mBEEF run on tetragonal W2NiPt (I4/mmm, #139) (remark: doubtful: it includes the strain energy of another functional's geometry) finished: E − E(Pmmm ordering) = 14.30 meV/atom